{"compound": "K6AsI3", "space_group": "P-31c", "method": "PBE", "volumetric mass density [g/cm^3]": 2.04, "cohesive energy Ec [eV per atom]": 2.17}
{"compound": "Zr2NiAl3", "space_group": "#166", "method": "r²SCAN", "volumetric mass density [g/cm^3]": 5.37, "energy above the convex hull of competing phases [meV per atom]": 8, "cohesive energy Ec [eV per atom]": 5.10, "DOS at the Fermi level [per eV per atom]": 0.27}
{"compound": "WRh2Zn", "space_group": "#225", "method": "r²SCAN", "volumetric mass density [g/cm^3]": 13.23, "cohesive energy Ec [eV per atom]": 5.19, "DOS at the Fermi level [per eV per atom]": 1.09}
{"compound": "Na3BiO4", "space_group": "#13", "method": "r²SCAN", "volumetric mass density [g/cm^3]": 5.48, "energy above the convex hull of competing phases [meV per atom]": -74, "cohesive energy Ec [eV per atom]": 3.64}
{"compound": "Ra5Mn2O9", "space_group": "#44", "method": "r2SCAN+U", "volumetric mass density [g/cm^3]": 8.32, "energy above the convex hull of competing phases [meV per atom]": 58}
{"compound": "TiRuSn4", "space_group": "#180", "method": "r²SCAN", "volumetric mass density [g/cm^3]": 8.37, "cohesive energy Ec [eV per atom]": 4.19, "DOS at the Fermi level [per eV per atom]": 0.562}
{"compound": "LiHfIrGe", "space_group": "#216", "method": "PBE", "volumetric mass density [g/cm^3]": 12.18, "energy above the convex hull of competing phases [meV per atom]": -39, "cohesive energy Ec [eV per atom]": 5.50}
{"compound": "Tl2Ra2O5", "space_group": "Cc", "method": "r²SCAN", "volumetric mass density [g/cm^3]": 9.03, "energy above the convex hull of competing phases [meV per atom]": -30, "cohesive energy Ec [eV per atom]": 4.06}